First-principles data

Crystal; Symmetry; Functional; Density of states at the Fermi energy [per eV per atom]
SrCuSi; P63/mmc; r²SCAN; 0.61
Y3MgFe; C2/m; r²SCAN; 0.81
Y₄Pd₃Si; No. 25; r²SCAN; 0.66
NiCu₃; No. 221; r²SCAN; 0.47
YZr2Ga2; P4/mbm; r²SCAN; 0.79
V₂Pd₉Ga; No. 123; r²SCAN; 0.57
BaInGa₂Sn; No. 44; r²SCAN; 0.23
TiVGeC; P-6m2; r²SCAN; 0.49
Cu2GeTe3; Imm2; r2SCAN+rVV10; 0.15
Y₁₁Co₄In₉; No. 65; r²SCAN; 0.49
CuInGa; No. 129; r²SCAN; 0.31
La₄Sb₃As; No. 65; r2SCAN+rVV10; 0.066
La2Rh3IrSb4; P-4m2; r²SCAN; 0.57
Zr₂AgGa₂; No. 12; r²SCAN; 0.42
TiFeGe₂; No. 55; r²SCAN; 0.50
Ta3MnAl2C; Fd-3m; r²SCAN; 0.28
Sr2Zn3In4Ga; P-4m2; r²SCAN; 0.32
VPt₆Sn; No. 123; r²SCAN; 0.50
Sc₄CuIn₃; No. 123; r²SCAN; 0.63
Ti₂VFe; No. 123; r²SCAN; 0.74
NaMnFeS₃; No. 11; r²SCAN; 0.20
IrB₃; No. 194; r²SCAN; 0.41
Ca₅MgCu₄; No. 12; r²SCAN; 0.61
Zn16Al13; I-43m; r²SCAN; 0.26
Ta₃MnB₇; No. 63; r²SCAN; 0.28
Zr₅Bi; No. 65; r²SCAN; 0.99
Y₆Si₂PSe₃; No. 12; r²SCAN; 0.18
SrZn2Al; Cmcm; r²SCAN; 0.35
Ca₂PdCu₃Ge₄; No. 115; r²SCAN; 0.40
Ba₂ZnBi₃; No. 25; r2SCAN+rVV10; 0.54
TlNp₂Br₈; No. 2; r2SCAN+U; 0.31
Ag₃Sc₃TiTe₈; No. 166; r2SCAN+rVV10; 0.061